DFT results

transition-state theory on optB88-vdW//r2SCAN+rVV10 gives H2O adsorbed on a full inhibitor layer of (dimethylamino)trimethylsilane (bound by SiMe3(NMe2) + H* → SiC3H9* + C2H7N; 2.7 per nm²) on amorphous Al2O3 with 7.2 OH/nm² (supercell area of 1.11 nm²) (remark: r2SCAN+rVV10 missed its lab check on layers' densities and losses; one patch of a glass that a learned potential made; the slab has a lower form) an Arrhenius E_des for intact molecular desorption at 250 °C of 0.70 eV, a log10 k_des (k_des in s⁻¹) for desorption of the intact molecule at 150 °C of 8.3, a log10 k_des (k_des in s⁻¹) for desorption of the intact molecule at 250 °C of 9.9, a log10 k_des (k_des in s⁻¹) for desorption of the intact molecule at 350 °C of 11.0 and a log10 k_des (k_des in s⁻¹) for desorption of the intact molecule at 450 °C of 11.8. transition-state theory on optB88-vdW//r2SCAN+rVV10 gives Mo(CO)6 adsorbed on a full inhibitor layer of methanesulfonic acid (bound by MeSO3H + OH* → CH3SO3* + H2O; 3.4 per nm²), less one molecule per cell, on amorphous SiO2 with 4.1 OH/nm² (supercell area of 1.45 nm²) (remark: not checked against measurements; one patch of a glass that a learned potential made; the slab has a lower form; with estimated vibrations) an Arrhenius E_des for intact molecular desorption at 250 °C of 1.00 eV, a log10 k_des (k_des in s⁻¹) for desorption of the intact molecule at 150 °C of 4.5, a log10 k_des (k_des in s⁻¹) for desorption of the intact molecule at 250 °C of 6.8 and a log10 k_des (k_des in s⁻¹) for desorption of the intact molecule at 350 °C of 8.3. transition-state theory on HSE06-D3(BJ)//r2SCAN+rVV10 gives MoCl5 adsorbed on a full inhibitor layer of ethanol (bound by EtOH + OH* → C2H5O* + H2O; 5.6 per nm²), less one molecule per cell, on Cu2O(100) with 5.6 bridging OH per nm² (a model of copper's native oxide) (1.43 nm² cell) (remark: not checked against measurements; with estimated vibrations) an Arrhenius E_des for intact molecular desorption at 400 °C of 1.74 eV, a log10 k_des (k_des in s⁻¹) for desorption of the intact molecule at 250 °C of 0.6, a log10 k_des (k_des in s⁻¹) for desorption of the intact molecule at 400 °C of 4.4 and a log10 k_des (k_des in s⁻¹) for desorption of the intact molecule at 550 °C of 6.8. transition-state theory on optB88-vdW//r2SCAN+rVV10 gives bis(ethylcyclopentadienyl)ruthenium adsorbed on a full inhibitor layer of bis(dimethylamino)dimethylsilane (bound by SiMe2(NMe2)2 + H* → SiC4H12N* + C2H7N; 2.0 per nm²), less one molecule per cell, on β-Si3N4(0001) with 6.0 OH/nm² and 6.0 NH/nm² (supercell area of 1.50 nm²) (remark: not checked against measurements; the slab has a lower form; with estimated vibrations) an Arrhenius E_des for intact molecular desorption at 250 °C of 1.31 eV, a log10 k_des (k_des in s⁻¹) for desorption of the intact molecule at 150 °C of 2.6, a log10 k_des (k_des in s⁻¹) for desorption of the intact molecule at 250 °C of 5.6 and a log10 k_des (k_des in s⁻¹) for desorption of the intact molecule at 350 °C of 7.6. transition-state theory on r2SCAN+rVV10 predicts that tricarbonyl(trimethylenemethane)ruthenium adsorbed on a full inhibitor layer of (dimethylamino)trimethylsilane (bound by SiMe3(NMe2) → SiC5H14N* + ½ H2; 0.9 per nm²) on bare NiSi(010), in the setting Pnma, whose b is the shortest axis (1.13 nm² cell) (remark: not checked against measurements; the slab has a lower form; with estimated vibrations) has an Arrhenius E_des for intact molecular desorption at 250 °C of 1.17 eV, a log10 of the attempt frequency for molecular desorption in s⁻¹ at 250 °C of 19.7, a log10 k_des (k_des in s⁻¹) for desorption of the intact molecule at 150 °C of 5.8, a log10 k_des (k_des in s⁻¹) for desorption of the intact molecule at 250 °C of 8.4 and a log10 k_des (k_des in s⁻¹) for desorption of the intact molecule at 350 °C of 10.2. transition-state theory on optB88-vdW//r2SCAN+rVV10 predicts that 3-hexyne adsorbed on hydroxylated m-ZrO2(-111), bridging OH coverage 4.5 nm⁻² (supercell area of 1.33 nm²) (remark: not checked against measurements) has an Arrhenius E_des for intact molecular desorption at 250 °C of 0.78 eV, a log10 k_des (k_des in s⁻¹) for desorption of the intact molecule at 150 °C of 7.7, a log10 k_des (k_des in s⁻¹) for desorption of the intact molecule at 250 °C of 9.5, a log10 k_des (k_des in s⁻¹) for desorption of the intact molecule at 350 °C of 10.7 and a log10 k_des (k_des in s⁻¹) for desorption of the intact molecule at 450 °C of 11.6. transition-state theory on r2SCAN+rVV10 predicts that dicarbonyl(methylcyclopentadienyl)(nitrosyl)molybdenum adsorbed on bare Pt(111) (1.07 nm² cell) (remark: its electronic state is in doubt) has an Arrhenius E_des for intact molecular desorption at 250 °C of 3.22 eV, a log10 of the attempt frequency for molecular desorption in s⁻¹ at 250 °C of 19.2, a log10 k_des (k_des in s⁻¹) for desorption of the intact molecule at 150 °C of -19.2, a log10 k_des (k_des in s⁻¹) for desorption of the intact molecule at 250 °C of -11.8, a log10 k_des (k_des in s⁻¹) for desorption of the intact molecule at 350 °C of -6.9 and a log10 k_des (k_des in s⁻¹) for desorption of the intact molecule at 450 °C of -3.3. transition-state theory on r2SCAN+rVV10 gives (cyclopentadienyl)trimethoxohafnium adsorbed on a full inhibitor layer of acetylacetone (enol) (bound by Hacac → C5H7O2* + ½ H2; 2.5 per nm²) on bare Ru(0001) (1.57 nm² cell) (remark: not checked against measurements; with estimated vibrations) an Arrhenius E_des for intact molecular desorption at 250 °C of 0.79 eV, a log10 of the attempt frequency for molecular desorption in s⁻¹ at 250 °C of 18.3, a log10 k_des (k_des in s⁻¹) for desorption of the intact molecule at 150 °C of 8.9, a log10 k_des (k_des in s⁻¹) for desorption of the intact molecule at 250 °C of 10.7 and a log10 k_des (k_des in s⁻¹) for desorption of the intact molecule at 350 °C of 11.9. transition-state theory on rev-vdW-DF2//r2SCAN+rVV10 predicts that Mo(CO)6 adsorbed on a full inhibitor layer of 2,2,6,6-tetramethyl-3,5-heptanedione (enol) (bound by Hthd → C11H19O2* + ½ H2; 1.3 per nm²), less one molecule per cell, on bare tungsten(110) (supercell area of 1.48 nm²) (remark: not checked against measurements; the adsorbed molecule has taken so much charge that it has all but reacted; with estimated vibrations) has an Arrhenius E_des for intact molecular desorption at 250 °C of 5.05 eV, a log10 k_des (k_des in s⁻¹) for desorption of the intact molecule at 150 °C of -40.6, a log10 k_des (k_des in s⁻¹) for desorption of the intact molecule at 250 °C of -29.1 and a log10 k_des (k_des in s⁻¹) for desorption of the intact molecule at 350 °C of -21.3. transition-state theory on optB88-vdW//r2SCAN+rVV10 gives (1,3-cyclohexadiene)(p-cymene)ruthenium adsorbed on clean (001) surface of C54-TiSi2 (supercell area of 1.57 nm²) (remark: not checked against measurements; the adsorbed molecule has a nearly broken bond; the slab has a lower form) an Arrhenius E_des for intact molecular desorption at 250 °C of 2.92 eV, a log10 k_des (k_des in s⁻¹) for desorption of the intact molecule at 150 °C of -15.0, a log10 k_des (k_des in s⁻¹) for desorption of the intact molecule at 250 °C of -8.4, a log10 k_des (k_des in s⁻¹) for desorption of the intact molecule at 350 °C of -3.9 and a log10 k_des (k_des in s⁻¹) for desorption of the intact molecule at 450 °C of -0.6. transition-state theory on optB88-vdW//r2SCAN+rVV10 predicts that tricarbonyl(trimethylenemethane)ruthenium adsorbed on a full inhibitor layer of 1,2,4-triazole (bound by triazole → C2H2N3* + ½ H2; 5.6 per nm²), less one molecule per cell, on TiN (100), bare (supercell area of 1.78 nm²) (remark: not checked against measurements; with estimated vibrations) has an Arrhenius E_des for intact molecular desorption at 250 °C of 0.91 eV, a log10 k_des (k_des in s⁻¹) for desorption of the intact molecule at 150 °C of 6.7, a log10 k_des (k_des in s⁻¹) for desorption of the intact molecule at 250 °C of 8.8 and a log10 k_des (k_des in s⁻¹) for desorption of the intact molecule at 350 °C of 10.2. transition-state theory on ωB97M-V//r2SCAN+rVV10 predicts that ethanol adsorbed on a-WO3 surface (4.1 OH nm⁻²) representing the native oxide of tungsten (supercell area of 1.46 nm²) (remark: not checked against measurements; one patch of a glass that a learned potential made) has an Arrhenius E_des for intact molecular desorption at 250 °C of 0.77 eV, a log10 k_des (k_des in s⁻¹) for desorption of the intact molecule at 150 °C of 8.7, a log10 k_des (k_des in s⁻¹) for desorption of the intact molecule at 250 °C of 10.5, a log10 k_des (k_des in s⁻¹) for desorption of the intact molecule at 350 °C of 11.7 and a log10 k_des (k_des in s⁻¹) for desorption of the intact molecule at 450 °C of 12.5. transition-state theory on r2SCAN+rVV10 gives (cyclopentadienyl)tris(dimethylamido)hafnium adsorbed on a full inhibitor layer of butylphosphonic acid (bound by BuPO3H2 + OH* → PC4H10O3* + H2O; 3.3 per nm²), less one molecule per cell, on amorphous HfO2 with 6.7 OH per nm² (1.19 nm² cell) (remark: not checked against measurements; one patch of a glass that a learned potential made; with estimated vibrations) an Arrhenius E_des for intact molecular desorption at 250 °C of 1.10 eV, a log10 of the attempt frequency for molecular desorption in s⁻¹ at 250 °C of 19.1, a log10 k_des (k_des in s⁻¹) for desorption of the intact molecule at 150 °C of 6.0, a log10 k_des (k_des in s⁻¹) for desorption of the intact molecule at 250 °C of 8.5 and a log10 k_des (k_des in s⁻¹) for desorption of the intact molecule at 350 °C of 10.2. transition-state theory on optB88-vdW//r2SCAN+rVV10 predicts that RuO4 adsorbed on a full inhibitor layer of 2,2,6,6-tetramethyl-3,5-heptanedione (enol) (bound by Hthd → C11H19O2* + ½ H2; 1.3 per nm²), less one molecule per cell, on bare Cu(111) (1.48 nm² cell) (remark: not checked against measurements; a better pose may have been missed; the inhibitors move aside, over an unknown barrier; with estimated vibrations) has an Arrhenius E_des for intact molecular desorption at 250 °C of 3.06 eV, a log10 k_des (k_des in s⁻¹) for desorption of the intact molecule at 150 °C of -19.4, a log10 k_des (k_des in s⁻¹) for desorption of the intact molecule at 250 °C of -12.5 and a log10 k_des (k_des in s⁻¹) for desorption of the intact molecule at 350 °C of -7.7. transition-state theory on optB88-vdW//r2SCAN+rVV10 predicts that H2 adsorbed on a-TiO2 (OH coverage 4.1 nm⁻²) after O-H(surf) + Ru(PhEt)(Et-chd)(g) → O-Ru(PhEt)(Et-chd·H)(surf) (supercell area of 1.46 nm²) (remark: not checked against measurements; one patch of a glass that a learned potential made; the precursor's own reaction is doubtful) has an Arrhenius E_des for intact molecular desorption at 250 °C of 0.04 eV, a log10 k_des (k_des in s⁻¹) for desorption of the intact molecule at 150 °C of 12.1, a log10 k_des (k_des in s⁻¹) for desorption of the intact molecule at 250 °C of 12.2, a log10 k_des (k_des in s⁻¹) for desorption of the intact molecule at 350 °C of 12.3 and a log10 k_des (k_des in s⁻¹) for desorption of the intact molecule at 450 °C of 12.3. transition-state theory on optB88-vdW//r2SCAN+rVV10 gives tetrakis(dimethylamido)hafnium adsorbed on a full inhibitor layer of (dimethylamino)trimethylsilane (bound by SiMe3(NMe2) → SiC5H14N* + ½ H2; 2.0 per nm²), less one molecule per cell, on bare molybdenum(110) (supercell area of 1.54 nm²) (remark: not checked against measurements; with estimated vibrations) an Arrhenius E_des for intact molecular desorption at 250 °C of 2.28 eV, a log10 k_des (k_des in s⁻¹) for desorption of the intact molecule at 150 °C of -4.1, a log10 k_des (k_des in s⁻¹) for desorption of the intact molecule at 250 °C of 1.1 and a log10 k_des (k_des in s⁻¹) for desorption of the intact molecule at 350 °C of 4.6. transition-state theory on rev-vdW-DF2//r2SCAN+rVV10 gives tricarbonyl(trimethylenemethane)ruthenium adsorbed on a full inhibitor layer of acetic acid (bound by AcOH + OH* → C2H3O2* + H2O; 3.9 per nm²) on amorphous Ta2O5 with 4.7 OH/nm² (supercell area of 1.27 nm²) (remark: not checked against measurements; one patch of a glass that a learned potential made; the slab has a lower form; with estimated vibrations) an Arrhenius E_des for intact molecular desorption at 250 °C of 0.54 eV, a log10 k_des (k_des in s⁻¹) for desorption of the intact molecule at 150 °C of 11.1 and a log10 k_des (k_des in s⁻¹) for desorption of the intact molecule at 250 °C of 12.4. transition-state theory on HSE06-D3(BJ)//r2SCAN+rVV10 predicts that GeCl4 adsorbed on bare Ge(100), with buckled dimers (p(2×2)) (1.28 nm² cell) (remark: not checked against measurements) has an Arrhenius E_des for intact molecular desorption at 250 °C of 0.54 eV, a log10 k_des (k_des in s⁻¹) for desorption of the intact molecule at 150 °C of 9.2, a log10 k_des (k_des in s⁻¹) for desorption of the intact molecule at 250 °C of 10.5, a log10 k_des (k_des in s⁻¹) for desorption of the intact molecule at 350 °C of 11.3 and a log10 k_des (k_des in s⁻¹) for desorption of the intact molecule at 450 °C of 11.9. transition-state theory on r2SCAN+rVV10 gives GeH4 adsorbed on clean Si(100)-p(2×2) with buckled dimers (supercell area of 1.18 nm²) an Arrhenius E_des for intact molecular desorption at 250 °C of 0.39 eV, a log10 of the attempt frequency for molecular desorption in s⁻¹ at 250 °C of 14.8, a log10 k_des (k_des in s⁻¹) for desorption of the intact molecule at 150 °C of 10.1, a log10 k_des (k_des in s⁻¹) for desorption of the intact molecule at 250 °C of 11.0, a log10 k_des (k_des in s⁻¹) for desorption of the intact molecule at 350 °C of 11.6 and a log10 k_des (k_des in s⁻¹) for desorption of the intact molecule at 450 °C of 12.0. transition-state theory on r2SCAN+rVV10 predicts that tetrakis(dimethylamido)hafnium adsorbed on a full inhibitor layer of aniline (bound by aniline → C6H6N* + ½ H2; 4.3 per nm²) on bare NiAl(110) (0.92 nm² cell) (remark: not checked against measurements; with estimated vibrations) has an Arrhenius E_des for intact molecular desorption at 250 °C of 0.66 eV, a log10 of the attempt frequency for molecular desorption in s⁻¹ at 250 °C of 19.1, a log10 k_des (k_des in s⁻¹) for desorption of the intact molecule at 150 °C of 11.2 and a log10 k_des (k_des in s⁻¹) for desorption of the intact molecule at 250 °C of 12.8.